prereaction complex for the insertion IrCl3(g) + SiCl2(g) → Ir(SiCl3)Cl2(g), 2S+1 = 3 by ωB97X-D3(BJ) → ΔS with respect to the free reactants at 298 K and 1 bar -168.8 J/(mol K), Hirshfeld fragment charge (first reactant) -0.32 e, Nα − Nβ on the first reactant fragment 1.89
gas-phase HfHF3 + SiH4 ligand-exchange product complex before dissociation into HfH2F2 and SiH3F, in the singlet electronic state by ωB97X-D3(BJ) → ΔS with respect to the free reactants at 298 K and 1 bar -121.1 J/(mol K), Hirshfeld fragment charge (first reactant) -0.09 e
gas-phase VCl4 + CH3 abstraction product complex before separation into VCl3 and CH3Cl, 2S+1 = 3 by ωB97X-D3(BJ) → ΔS with respect to the free reactants at 298 K and 1 bar -117.9 J/(mol K), Hirshfeld fragment charge (first reactant) -0.19 e, Nα − Nβ on the first reactant fragment 1.99
initial complex formed between MoCl2F2 and HF in the gas phase before protolytic cleavage to MoClF3 and HCl, 2S+1 = 3 by ωB97X-D3(BJ) → ΔS with respect to the free reactants at 298 K and 1 bar -127.5 J/(mol K), Hirshfeld fragment charge (first reactant) -0.13 e, Nα − Nβ on the first reactant fragment 1.99